DFT results

## cleavage of the In–O bond by H2SO4 in water for the In(OH)2(H2O)-OIn(OH)2(H2O) cluster model of In2O3, route starting with metal binding of the new group, in 1 M pre-associated etchant with 3 extra explicit solvent waters
r2SCAN-D4/SMD//B3LYP-D4 results
remark: this method missed its lab check; includes the metal's uptake of water; the metal may hold too few waters; forms with a further bridge, which can be much lower, were left out
Gibbs energy of the intermediate relative to the separated reactants (with the bond whole and a new group other than water on the metal, 25 °C): -159.1 kJ/mol
Gibbs energy of the second transition state relative to the separated reactants (In-O breaks, 25 °C): -106.4 kJ/mol
Gibbs energy of the product complex relative to the separated reactants (25 °C): -124.2 kJ/mol